[r2SCAN] Sc3Ni8Zn [R3m]: number of 3d electrons per scandium atom in filled states = 2.0, DOS-weighted average of E − E_F over occupied Sc 3d states = -2.44 eV, number of 3d electrons per nickel atom in filled states = 8.9, DOS-weighted average of E − E_F over occupied Ni 3d states = -2.07 eV, number of 3d electrons per zinc atom in filled states = 10, DOS-weighted average of E − E_F over occupied Zn 3d states = -7.40 eV
[r²SCAN+U] Ho2CuB4O10 [P21/c]: number of 5d electrons per holmium atom in filled states = 1.2, mean energy of the filled holmium 5d states measured from the valence band edge = -3.39 eV, number of 3d electrons per copper atom in filled states = 9.2, mean energy of the filled copper 3d states measured from the valence band edge = -3.44 eV, number of 2p electrons per boron atom in filled states = 1.0, mean energy of the filled boron 2p states measured from the valence band edge = -5.77 eV
[r²SCAN+U] VGaInF6 [P312]: number of 4p electrons per gallium atom in filled states = 0.6, mean energy of the filled gallium 4p states measured from the valence band edge = -7.48 eV, number of 3d electrons per vanadium atom in filled states = 3.4, mean energy of the filled vanadium 3d states measured from the valence band edge = -0.65 eV, number of 2p electrons per fluorine atom in filled states = 5.6, mean energy of the filled fluorine 2p states measured from the valence band edge = -6.19 eV
[r2SCAN] RhNiFeMo [I-4m2]: number of 4d electrons per molybdenum atom in filled states = 5.3, DOS-weighted average of E − E_F over occupied Mo 4d states = -3.17 eV, number of 3d electrons per iron atom in filled states = 6.6, DOS-weighted average of E − E_F over occupied Fe 3d states = -3.11 eV, number of 3d electrons per nickel atom in filled states = 8.8, DOS-weighted average of E − E_F over occupied Ni 3d states = -2.26 eV
[r²SCAN+rVV10] RbGaPaCl6 [P-31c]: number of 5f electrons per protactinium atom in filled states = 1.8, mean energy of the filled protactinium 5f states measured from the valence band edge = -1.58 eV, number of 3p electrons per chlorine atom in filled states = 5.4, mean energy of the filled chlorine 3p states measured from the valence band edge = -4.07 eV
[r²SCAN+U] CrScAc2O6 [P21/c]: number of 5f electrons per actinium atom in filled states = 0.4, mean energy of the filled actinium 5f states measured from the valence band edge = -2.89 eV, number of 2p electrons per oxygen atom in filled states = 4.8, mean energy of the filled oxygen 2p states measured from the valence band edge = -2.90 eV
[r2SCAN] Ir2Mg3La [C2/m]: number of 5d electrons per lanthanum atom in filled states = 2.3, DOS-weighted average of E − E_F over occupied La 5d states = -2.47 eV, number of 4f electrons per lanthanum atom in filled states = 0.2, DOS-weighted average of E − E_F over occupied La 4f states = -1.76 eV, number of 5d electrons per iridium atom in filled states = 8.5, DOS-weighted average of E − E_F over occupied Ir 5d states = -2.27 eV
[r2SCAN] La2Rh3Cu7 [P2/m]: number of 3d electrons per copper atom in filled states = 9.7, DOS-weighted average of E − E_F over occupied Cu 3d states = -3.02 eV